Simulation summary

crystal  space group  theory  largest on-site spin moment [μ_B]
AgFeZr2F11  C2/m  WC  3.667